At the r²SCAN level, AuIrZr4 (P4/mmm) shows an interband contribution to ε2 at 0.5 eV of 68, an interband contribution to ε2 at 0.75 eV of 54, an interband contribution to ε2 at 1 eV of 45, an interband contribution to ε2 at 1.25 eV of 34, an interband contribution to ε2 at 1.5 eV of 33 and an interband contribution to ε2 at 2 eV of 26.